interstitial O near the interface of amorphous SiO2 on amorphous InGaZnO4, 1.2 Å into the amorphous InGaZnO4 from interface 1, bonded to 1 In + 1 O at charge +2, bonded to 2 Ga + 1 In at charge -2 | HSE06 (remark: one site in one model; a metastable level; the glass itself may hold the carrier; the defect moves or rebonds away from this site; this method missed its lab check) | thermodynamic charge-state transition energy (0/-1) measured from the valence band top of amorphous InGaZnO4: 2.38 eV | trap level (0/-1) below EC of a-InGaZnO4: 0.24 eV | thermodynamic charge-state transition energy (0/-1) measured from the valence band top of amorphous SiO2: 2.75 eV | trap level (0/-1) below EC of a-SiO2: 4.72 eV
Ga_Hf near the a-HfO2/a-InGaZnO4 interface, interface 2, depth 1.7 Å into a-HfO2, 6 oxygen neighbors | TASK (remark: one site in one model; a metastable level in HSE06; involves a charge at which the stack's own anions bond to each other; the same calculation in HSE06 missed its lab check) | thermodynamic charge-state transition energy (+1/0) measured from the valence band top of amorphous InGaZnO4: 1.03 eV
N_O near the a-Al2O3/a-InGaZnO4 interface, distance from interface 2 into the amorphous InGaZnO4: 0.6 Å | r2SCAN (remark: one site in one model; the glass itself may hold the carrier; includes a wider rearrangement of the stack; an unsure charge correction; its depth differs with its charge; the same calculation in HSE06 missed its lab check) | thermodynamic charge-state transition energy (+5/+1) measured from the valence band top of amorphous InGaZnO4: 0.81 eV